First-principles data

- CsBC₃ClF₉ (space group P2₁3): r²SCAN electron DOS mass mde 5.4 m_0, effective density of states for electrons at T = 300 K 3.1e+20 cm⁻³, energy of the next conduction band above the lowest one 0.00 eV, splitting of the top two valence bands 0.00 eV
- C10H17N3O6 (space group P-1): r2SCAN+rVV10 electron DOS mass mde 7.5 m_0, effective density of states for electrons at T = 300 K 5.2e+20 cm⁻³, energy of the next conduction band above the lowest one 0.03 eV, hole eff. mass 5.1 m_0, mdh* 7.5 m_0, valence band effective density of states Nv at 300 K 5.2e+20 cm⁻³
- Rb₃NaU₃S₈ (space group R-3m): r2SCAN+rVV10 electron DOS mass mde 6.3 m_0, effective density of states for electrons at T = 300 K 4e+20 cm⁻³, splitting between the lowest CB and the next like-spin CB 0.02 eV, energy distance to the bottom of the conduction band of opposite spin 0.93 eV, hole eff. mass 9.7 m_0, mdh* 8.6 m_0
- alpha-Li₃N: r²SCAN electron DOS mass mde 0.37 m_0, effective density of states for electrons at T = 300 K 5.7e+18 cm⁻³, hole eff. mass 1.5 m_0, mdh* 2.9 m_0, valence band effective density of states Nv at 300 K 1.2e+20 cm⁻³, splitting of the top two valence bands 0.00 eV
- CaIn₂O₄ (space group Cmcm): r²SCAN electron DOS mass mde 0.27 m_0, effective density of states for electrons at T = 300 K 3.5e+18 cm⁻³, energy of the next conduction band above the lowest one 1.84 eV, hole eff. mass 2.4 m_0, mdh* 5.3 m_0, valence band effective density of states Nv at 300 K 3.1e+20 cm⁻³
- Tl2ZnBr8 (space group C2/m): r2SCAN+rVV10 electron DOS mass mde 0.44 m_0, effective density of states for electrons at T = 300 K 7.4e+18 cm⁻³, energy of the next conduction band above the lowest one 0.44 eV, hole eff. mass 1.8 m_0, mdh* 3.9 m_0, valence band effective density of states Nv at 300 K 1.9e+20 cm⁻³
- KAgMgF4 (space group I4mm): r²SCAN electron DOS mass mde 0.63 m_0, effective density of states for electrons at T = 300 K 1.2e+19 cm⁻³, energy of the next conduction band above the lowest one 4.88 eV, hole eff. mass 4.5 m_0, mdh* 18 m_0, valence band effective density of states Nv at 300 K 1.9e+21 cm⁻³
- Sn₂OF₂ (space group P4₂/nmc): r²SCAN electron DOS mass mde 1.4 m_0, effective density of states for electrons at T = 300 K 4e+19 cm⁻³, energy of the next conduction band above the lowest one 0.00 eV, hole eff. mass 1.5 m_0, mdh* 2.5 m_0, valence band effective density of states Nv at 300 K 9.9e+19 cm⁻³
- RbEuO₂ (space group R-3m): r²SCAN electron DOS mass mde 14 m_0, effective density of states for electrons at T = 300 K 1.3e+21 cm⁻³, splitting between the lowest CB and the next like-spin CB 2.59 eV, energy distance to the bottom of the conduction band of opposite spin 2.80 eV, hole eff. mass 2.1 m_0, mdh* 2.9 m_0
- Ga2Al2Sb2O9 (space group Pbam): r²SCAN electron DOS mass mde 0.70 m_0, effective density of states for electrons at T = 300 K 1.5e+19 cm⁻³, energy of the next conduction band above the lowest one 0.88 eV, hole eff. mass 3.3 m_0, mdh* 4.5 m_0, valence band effective density of states Nv at 300 K 2.4e+20 cm⁻³
- Cs2TiSe3 (space group C2/m): r2SCAN+rVV10 electron DOS mass mde 8.3 m_0, effective density of states for electrons at T = 300 K 6e+20 cm⁻³, energy of the next conduction band above the lowest one 0.73 eV, hole eff. mass 5.3 m_0, mdh* 7.5 m_0, valence band effective density of states Nv at 300 K 5.1e+20 cm⁻³
- MgCdS₂ (space group P-4m2): r²SCAN electron DOS mass mde 0.24 m_0, effective density of states for electrons at T = 300 K 2.9e+18 cm⁻³, energy of the next conduction band above the lowest one 1.51 eV, hole eff. mass 1.2 m_0, mdh* 2.3 m_0, valence band effective density of states Nv at 300 K 8.7e+19 cm⁻³
- Sn₂SeCl₂ (space group R-3m): r2SCAN+rVV10 electron DOS mass mde 0.41 m_0, effective density of states for electrons at T = 300 K 6.6e+18 cm⁻³, energy of the next conduction band above the lowest one 1.26 eV, hole eff. mass 0.67 m_0, mdh* 0.65 m_0, valence band effective density of states Nv at 300 K 1.3e+19 cm⁻³
- Sb6O13 (space group P21/m): r²SCAN electron DOS mass mde 0.58 m_0, effective density of states for electrons at T = 300 K 1.1e+19 cm⁻³, energy of the next conduction band above the lowest one 0.97 eV, hole eff. mass 5.4 m_0, mdh* 5.7 m_0, valence band effective density of states Nv at 300 K 3.4e+20 cm⁻³
- BaNiIrO₆ (space group P312): r2SCAN+U electron DOS mass mde 6.8 m_0, effective density of states for electrons at T = 300 K 4.4e+20 cm⁻³, splitting between the lowest CB and the next like-spin CB 0.02 eV, hole eff. mass 16 m_0, mdh* 14 m_0, valence band effective density of states Nv at 300 K 1.3e+21 cm⁻³
- K₃CoBr₅ (space group I4/mcm): r2SCAN+U+rVV10 electron DOS mass mde 18 m_0, effective density of states for electrons at T = 300 K 1.9e+21 cm⁻³, splitting between the lowest CB and the next like-spin CB 0.02 eV, hole eff. mass 4.2 m_0, mdh* 3.7 m_0, valence band effective density of states Nv at 300 K 1.8e+20 cm⁻³
- Cs₂WSCl₅ (space group I4mm): r2SCAN+U+rVV10 electron DOS mass mde 4.9 m_0, effective density of states for electrons at T = 300 K 2.8e+20 cm⁻³, splitting between the lowest CB and the next like-spin CB 0.04 eV, hole eff. mass 12 m_0, mdh* 7.1 m_0, valence band effective density of states Nv at 300 K 4.7e+20 cm⁻³
- SiC₂N₆H₁₂F₆ (space group C2/m): r2SCAN+rVV10 electron DOS mass mde 0.99 m_0, effective density of states for electrons at T = 300 K 2.5e+19 cm⁻³, energy of the next conduction band above the lowest one 0.32 eV, hole eff. mass 2.3 m_0, mdh* 4.6 m_0, valence band effective density of states Nv at 300 K 2.5e+20 cm⁻³
- CdInO(AsO4) (space group C2/c): r²SCAN electron DOS mass mde 0.29 m_0, effective density of states for electrons at T = 300 K 4e+18 cm⁻³, energy of the next conduction band above the lowest one 2.95 eV, hole eff. mass 9.0 m_0, mdh* 18 m_0, valence band effective density of states Nv at 300 K 1.9e+21 cm⁻³
- Mn₂Ti₃O₈ (space group C2/m): r2SCAN+U electron DOS mass mde 3.8 m_0, effective density of states for electrons at T = 300 K 1.9e+20 cm⁻³, splitting between the lowest CB and the next like-spin CB 0.00 eV, hole eff. mass 4.7 m_0, mdh* 4.9 m_0, valence band effective density of states Nv at 300 K 2.7e+20 cm⁻³
- C₄H₇N₈NaO₃ (space group P-1): r2SCAN+rVV10 electron DOS mass mde 5.2 m_0, effective density of states for electrons at T = 300 K 3e+20 cm⁻³, energy of the next conduction band above the lowest one 0.09 eV, hole eff. mass 9.6 m_0, mdh* 7.8 m_0, valence band effective density of states Nv at 300 K 5.5e+20 cm⁻³
- Cs₃LaTm₂Te₆ (space group C2/m): r2SCAN+rVV10 electron DOS mass mde 1.3 m_0, effective density of states for electrons at T = 300 K 3.5e+19 cm⁻³, energy of the next conduction band above the lowest one 0.25 eV, hole eff. mass 0.62 m_0, mdh* 1.2 m_0, valence band effective density of states Nv at 300 K 3.1e+19 cm⁻³
- Fe₂GeO₄ (space group I4₁/a): r2SCAN+U electron DOS mass mde 0.37 m_0, effective density of states for electrons at T = 300 K 5.7e+18 cm⁻³, splitting between the lowest CB and the next like-spin CB 0.89 eV, hole eff. mass 45 m_0, mdh* 20 m_0, valence band effective density of states Nv at 300 K 2.2e+21 cm⁻³
- Co₃O₂F₄ (space group P-1): r2SCAN+U electron DOS mass mde 16 m_0, effective density of states for electrons at T = 300 K 1.6e+21 cm⁻³, splitting between the lowest CB and the next like-spin CB 0.07 eV, energy distance to the bottom of the conduction band of opposite spin 0.35 eV, hole eff. mass 9.3 m_0, mdh* 5.4 m_0